| crystal | symmetry | case | theory | result |
|---|---|---|---|---|
| MgCdS2 | P-4m2 | - | HSE06 | computed direct gap E_g,dir 3.044 eV; G_H 19.69 GPa; aggregate Young's modulus Y (VRH) 53.25 GPa; C11 93.07 GPa; C12 35.49 GPa; C13 52.83 GPa |
| V3Pt5 | Cmmm | - | HSE06 | computed energy band gap 0.0 eV |
| SnSeO | P31 | +1% isotropic strain within the (0001) plane | r2SCAN | harmonic mean of the directional hole effective masses 1.387 m₀; strain energy per atom 0.369 meV per atom; mean in-plane normal stress in the tension-positive convention 0.341 GPa |
| Rb2VF4 | I4/mmm | spins parallel | HLE17 | largest local magnetic moment (spin contribution) 2.786 μ_B |